Q: What does DFT-r2SCAN give for HfTaFe2 (P4/mmm)?
A: The N_5d(EF) of Hf in states/(eV·Hf atom) is 0.35, the N_5d(EF) of Ta in states/(eV·Ta atom) is 0.60 and the N_3d(EF) of Fe in states/(eV·Fe atom) is 0.46.